First-principles data

a-InGaZnO4 model prepared by cooling at 270 K/ps, Ga atom (neighbours O at 1.84, 1.87 and 1.87 Å; nearest metal Zn at 3.16 Å; 1.81 Å from the defect) with the most spin in its sphere at an O vacancy (charge +1; the missing O was bonded to 1 In, 1 Ga and 2 Zn; nearest metals Ga at 1.8 Å, In at 2.1 Å, Zn at 2.3 Å, Zn at 2.5 Å and In at 3.6 Å)
functional: HSE06 on r2SCAN geometries
remark: a learned potential made the glass; this form is never the stable one in HSE06
l = 0 component of the spin population in the atom's PAW augmentation sphere: 0.073 electrons
atomic p spin population (PAW sphere): 0.079 electrons
d component of the site-projected spin magnetisation (PAW sphere): 0.013 electrons

amorphous Ga-Zn oxide (Ga:Zn = 1:1), O atom (neighbours Ga at 1.84 Å (which has 4 O), Ga at 1.87 Å (4 O), Zn at 1.98 Å (3 O); 3.26 Å from the defect) at an O vacancy (charge +1; the missing O was bonded to 1 Ga and 2 Zn; nearest metals Zn at 1.6 Å, Zn at 2.0 Å, Ga at 2.8 Å, Ga at 3.2 Å and Ga at 3.4 Å)
functional: HSE06 on r2SCAN geometries
remark: a learned potential made the glass; this form is never the stable one in HSE06
l = 0 component of the spin population in the atom's PAW augmentation sphere: 0.005 electrons
atomic p spin population (PAW sphere): 0.036 electrons

amorphous indium gallium zinc oxide with an atomic ratio of In:Ga:Zn = 1:3:2, O atom (neighbours Ga at 1.86 Å (which has 3 O), Ga at 1.92 Å (4 O), In at 2.19 Å (5 O); H at 2.24 Å; 1.88 Å from the defect) at an O vacancy holding one H (charge 0; as H on metal; the missing O was bonded to 3 Ga; nearest metals Ga at 1.9 Å, Ga at 1.9 Å, Ga at 2.5 Å, Ga at 3.3 Å and Ga at 3.3 Å)
functional: r2SCAN meta-GGA
remark: a learned potential made the glass; this form is never the stable one in HSE06
l = 0 component of the spin population in the atom's PAW augmentation sphere: 0.008 electrons
atomic p spin population (PAW sphere): 0.057 electrons

amorphous In-Ga-O with In:Ga = 1:5, In atom (neighbours O at 2.07, 2.12, 2.16, 2.26, 2.29 and 2.52 Å; nearest metal Ga at 2.90 Å; 4.47 Å from the defect) at an O vacancy (charge +1; the missing O was bonded to 3 Ga; nearest metals Ga at 1.6 Å, Ga at 1.8 Å, Ga at 2.1 Å, Ga at 3.2 Å and Ga at 3.9 Å)
functional: LAK on r2SCAN geometries
remark: a learned potential made the glass; this form is never the stable one in HSE06
l = 0 component of the spin population in the atom's PAW augmentation sphere: 0.001 electrons
atomic p spin population (PAW sphere): 0.001 electrons
d component of the site-projected spin magnetisation (PAW sphere): 0.001 electrons

amorphous Ga-Zn-O with Ga:Zn = 5:1, O atom (neighbours Ga at 1.87 Å (which has 4 O), Ga at 1.88 Å (4 O), Ga at 1.89 Å (4 O); 2.96 Å from the defect) at an O vacancy holding one H (charge 0; as H on metal; the missing O was bonded to 2 Ga and 1 Zn; nearest metals Ga at 1.8 Å, Zn at 2.0 Å, Ga at 2.2 Å, Ga at 2.6 Å and Ga at 2.8 Å)
functional: HSE06 on r2SCAN geometries
remark: a learned potential made the glass; this form is never the stable one in HSE06
l = 0 component of the spin population in the atom's PAW augmentation sphere: 0.011 electrons
atomic p spin population (PAW sphere): 0.032 electrons

amorphous In-Ga-Zn oxide (In:Ga:Zn = 1:3:6), Ga atom (neighbours O at 1.79, 1.81, 1.86 and 1.92 Å; nearest metal Zn at 2.86 Å; 4.04 Å from the defect) at an O vacancy (charge +1; the missing O was bonded to 1 Ga and 3 Zn; nearest metals Ga at 1.8 Å, Zn at 1.9 Å, Zn at 2.1 Å, Zn at 2.6 Å and Zn at 3.3 Å)
functional: LAK on r2SCAN geometries
remark: a learned potential made the glass; this form is never the stable one in HSE06
l = 0 component of the spin population in the atom's PAW augmentation sphere: 0.001 electrons
atomic p spin population (PAW sphere): 0.001 electrons
d component of the site-projected spin magnetisation (PAW sphere): 0.001 electrons